compound	system	theory	remark	result
AB-type Rh-on-Rh(111) thermal ALD (A = Rh(acac)3, B = O2)	doses: 10 Pa for 2 s then 100 Pa for 10 s, with 5 s purges, acac: acetylacetonate	a mean-field microkinetic model on optB88-vdW//rev-vdW-DF2 (worse than guessing on published processes)	this model missed its lab check; the model has no sink for the precursor's carbon, so any that stays limits growth; self-limited growth	net Rh growth per cycle (200 °C) 0.97 atoms/nm²; net Rh growth per cycle (300 °C) 0.94 atoms/nm²; net Rh growth per cycle (400 °C) 0.93 atoms/nm²
thermal ALD of RhSi on silicon-terminated RhSi(011) (MnP structure type, b < a < c) with [RhCl(PF3)2]2 as the precursor followed by SiH2Cl2 as the co-reactant	doses: 10 Pa for 2 s then 100 Pa for 10 s, with 5 s purges	a mean-field microkinetic model on r2SCAN+rVV10//rev-vdW-DF2 (worse than guessing on published processes)	this model missed its lab check; growth from the precursor alone may be false; some by-products' volatility is assumed; saturation is unsure, as dense layers rebuild the surface; self-limited growth; the amount may depend on the film's assumed reach	net Rh growth per cycle (400 °C) 16 atoms/nm²; net Si growth per cycle (400 °C) 18 atoms/nm²